Computed values

| Compound | Symmetry | Theory | Volume [Å³/atom] |
|---|---|---|---|
| tetragonal Gd₂Cu₂Sn | P4/mbm, No. 127 | r2SCAN | 21.5 |
| tetragonal Hf₄ZrN₄ | I4/m, No. 87 | r2SCAN | 13.0 |